DFT results

Crystal  Case  Theory  Remark  Result
Si₂H₆* → 2 SiH₃* on Si-terminated Mo₃Si(110) with 5.9 nm⁻² of preadsorbed I  1.35 nm² cell  optB88-vdW//rev-vdW-DF2  not checked against measurements; it may split as it lands; an adsorbed state may be short-lived  reaction energy (each species adsorbed separately) 1.09 eV
SiO₂ (amorphous, OH coverage 4.1 nm⁻²)  reaction O-H* + O-Y(MeCp)2* → (O)2Y(MeCp)* + MeCpH (later ligand exchange; following O-H* + Y(MeCp)3 → O-Y(MeCp)2* + MeCpH; the grafted Y is bonded to one O and one OH of the surface), 1.45 nm² cell  transition-state theory on r2SCAN+rVV10  this method missed its lab check on barriers; one patch of a glass that a learned potential made; the products lie above the transition state  log10 of the rate constant of crossing the barrier in s⁻¹ (from the start of the path, 100 °C) 3.9; log10 of the rate constant of crossing the barrier in s⁻¹ (from the start of the path, 200 °C) 5.7; log10 of the rate constant of crossing the barrier in s⁻¹ (from the start of the path, 300 °C) 6.8; log10 of the rate constant of crossing the barrier in s⁻¹ (from the start of the path, 400 °C) 7.6